Q: What does PET-MAD-S 1.6 (machine-learned potential) give for IrRhZnGa in F-43m, No. 216 (remark: without LO-TO splitting)?
A: The highest zone-center phonon is 218 cm-1.

Task: estimate the PBEsol result for InBi (indium bismuthide) in P4/nmm, No. 129 (+2.25% shear strain between [100] and [001]).
Answer: lowest optical phonon at the zone centre (negative if imaginary) 39.72 cm⁻¹

Q: What does HISS give for MgLaCu2 in Fm-3m?
A: The density of states within about 0.2 eV of the Fermi level is 0.778 states/eV per atom and the mean Fermi velocity is 4.764 10⁵ m/s.

Task: estimate the r2SCAN+rVV10 result for ZnN6 in P21/c (+0.5% biaxial strain in the (100) plane).
Answer: volume 13.4 Å³/atom

Q: What does HSE06 give for In2GaAlTe4 in C2, No. 5?
A: The formation energy is -0.36 eV/atom.

Q: What does PBEsol give for In3YSb2S6 in Cm (remark: doubtful)?
A: The static dielectric constant is 47.1.

Task: estimate the HSE06 result for Cs2VI3F in Immm (+3% uniaxial strain along [010], other dimensions held) (remark: without LO-TO splitting).
Answer: highest zone-center phonon 232 cm-1

Q: What does PET-OMat-S (machine-learned potential) give for Cd2Zn2SeTe3 in Pmm2, No. 25?
A: The formation energy is -0.50 eV/atom.

Task: estimate the r2SCAN result for RbK2Ag3Sb2 in R-3m, No. 166.
Answer: formation energy -0.44 eV/atom

Task: estimate the AM05 result for CsKIn2O2 in Cm, No. 8.
Answer: calculated smallest direct gap 1.399 eV

Task: estimate the revTPSS result for MgPbBeSnTe4 in P2/m, No. 10 (remark: doubtful: it includes the strain energy of another functional's geometry).
Answer: formation energy -0.33 eV/atom

Task: estimate the PET-OMat-S (machine-learned potential) result for In5GaP5As in P3m1.
Answer: lowest optical phonon at the zone centre (negative if imaginary) 32.42 cm⁻¹

Task: estimate the PBEsol result for Zr2AuGa in Pmm2, No. 25.
Answer: density of states within about 0.2 eV of the Fermi level 0.702 states/eV per atom, mean Fermi velocity 3.276 10⁵ m/s, Drude plasma energy (mean over directions) 3.656 eV and resistivity times mean free path, ρλ (mean over directions) 15.26 10⁻¹⁶ Ω m²

Task: estimate the PBEsol result for Rb3Cl2Br in P-3m1.
Answer: bulk modulus 16 GPa

Task: estimate the r2SCAN result for NbCo3Al2 in P4/mmm, No. 123.
Answer: lattice constant a 2.782 Å, lattice constant c 9.400 Å, density 7.386 g/cm³, mean distance to the nearest neighbour 2.475 Å, shortest distance from Nb to its first shell of neighbours 2.678 Å and longest distance from Nb to its first shell of neighbours 2.782 Å

Q: What does HISS give for HfSb2 (hafnium diantimonide) in P4/nmm, No. 129?
A: The density of states within about 0.2 eV of the Fermi level is 0.286 states/eV per atom.

Q: What does BLYP give for BaCd2AgGe in I4mm, No. 107?
A: The calculated band gap is 0.00 eV.

Q: What does r2SCAN give for Mg2AgInSe4 in I-42m, No. 121 (at 1 GPa)?
A: The lattice constant a is 6.041 Å, the lattice constant c is 11.68 Å, the density is 4.575 g/cm³, the mean distance to the nearest neighbour is 2.574 Å, the shortest distance from In to its first shell of neighbours is 2.585 Å and the longest distance from In to its first shell of neighbours is 2.585 Å.

Q: What does r2SCAN-L give for D022 NbPd3 in I4/mmm, No. 139 (-1.5% biaxial strain in the (110) plane)?
A: The density of states within about 0.2 eV of the Fermi level is 0.500 states/eV per atom, the mean Fermi velocity is 4.414 10⁵ m/s, the energy relative to the unstrained cell is 8.087 meV/atom and the mean in-plane stress, positive in tension is -5.578 GPa.

Q: What does PBEsol+D3 give for RbGeAs in P3m1, No. 156 (remark: without LO-TO splitting)?
A: The highest zone-center phonon is 257 cm-1.

Q: What does CAM-B3LYP give for KSrBiBr6 in P312, No. 149?
A: The bulk modulus is 11 GPa.

Measurements on HgF2 (Fm-3m) find a formation enthalpy of -422.6 kJ/mol (fluorite (C1), 298.15 K).
Task: estimate the HSE06 result for HgF2 in Fm-3m.
Answer: formation energy -1.49 eV/atom

Q: What does PET-MAD-S 1.6 (machine-learned potential) give for ZrVSb in I4/mmm?
A: The formation energy is -0.51 eV/atom.

Q: What does r2SCAN give for Hf2CSi in P63/mmc, No. 194?
A: The volume is 15.4 Å³/atom.

Q: What does PET-OMAD-S (machine-learned potential) give for YScInN3 in P3m1 (-2% biaxial strain in the (0001) plane)?
A: The volume is 12.3 Å³/atom.

Task: estimate the PET-OMat-S (machine-learned potential) result for Cs2ZnO2 in I4/mmm, No. 139 (remark: without LO-TO splitting).
Answer: highest zone-center phonon 724 cm-1

Task: estimate the r2SCAN result for ScTi5 in P-62m, No. 189.
Answer: formation energy 0.03 eV/atom

Q: What does HSE06 give for Zn2SeTe in I-42d, No. 122 (remark: doubtful: it includes the strain energy of another functional's geometry)?
A: The energy relative to the P3m1 structure is -19.11 meV/atom.

Q: What does SevenNet-0 (machine-learned potential) give for ZrRuPdSi2 in I-4m2?
A: The elastic constant C44 is 10.83 GPa, the Poisson's ratio (Hill average) is 0.437, the longitudinal speed of sound in a polycrystal is 5.166 km/s, the transverse speed of sound in a polycrystal is 1.726 km/s and the elastic Debye temperature is 232.8 K.

Q: What does HISS give for ZrTaRu2 in P4/mmm?
A: The calculated band gap is 0.00 eV.

Q: What does MACE-MPA-0 (machine-learned potential) give for Co6Zn3SnPb2 in Immm?
A: The volume is 14.1 Å³/atom.

Task: estimate the PBEsol result for SrPbF6 (strontium hexafluoroplumbate) in P312, No. 149 (remark: without LO-TO splitting).
Answer: highest zone-center phonon 520 cm-1